Simulation summary

Formula, Theory, Remark, Calculated optical gap E_opt from Tauc extrapolation [eV], Refractive index at 633 nm
"amorphous Hf–Sc–Zr–O (18.8 at.% Hf, 8.7 at.% Sc, 7.3 at.% Zr and 65.2 at.% O)", r2SCAN with HSE06's shift, a learned potential made the glass, 5.38, 2.124
"amorphous Si–Y–Ca–O (18.5 at.% Si, 14.8 at.% Y, 3.7 at.% Ca and 63 at.% O)", r2SCAN with HSE06's shift, a learned potential made the glass, 6.21, 1.731